compound	system	functional	remark	Hf 4f7/2 binding energy (referenced to the vacuum level of the adsorbate-free surface, calibrated to one measured line) [eV]
HfO₂(1̄11) (monoclinic, hydroxylated, 2.3 terminal OH nm⁻² + 2.3 bridging OH nm⁻²)	surface Hf atom (bonded to 6 O, and to Cl of the adsorbate; 1.5 Å below the adsorbate-free surface's top heavy atom; one of 2 alike) beside reacted SiMe2Cl2 (split into C2H6ClSi (on Hf and O) and Cl (on Hf)), surface coverage 0.76 nm⁻²	PBEsol ΔSCF on r2SCAN+rVV10 geometries	its lab check passed, but had no case like this; its calibration, in a metal, may not carry over; other products may be lower; less sure for a transition metal in a compound	21.05